Simulation summary

With PBE, we obtain for TiC on a 2.9 nm/0.4 nm HfO$_{2}$/SiO$_{2}$ gate dielectric (3 O-plane N, 4 contact-plane Ga) a V$_{GS}$(th) of 0.656 V, a log₁₀ J$_{g}$ of -9.62 A/cm², a 2D carrier density in the channel of 0.785 10¹²/cm², a Φ$_{m}$,eff of 4.86 eV and an ideal work of separation of 4.61 J/m^2.
With r2SCAN, we obtain for TiN on 1.9 nm HfO2 and 0.7 nm SiO2, oxygen plane with 3 N, contact plane with 4 Al a V$_{GS}$(th) of -0.192 V, a 2D carrier density in the channel of 14.2 10¹²/cm² and a Φ$_{m}$,eff of 4.01 eV.